DFT results

orthorhombic TiRhSi<sub>2</sub> (space group No. 62)
functional: DFT (r2SCAN)
bulk modulus: 171 GPa

monoclinic Sr<sub>2</sub>Te<sub>3</sub>O<sub>8</sub> (space group No. 15)
functional: DFT (r2SCAN)
bulk modulus: 19 GPa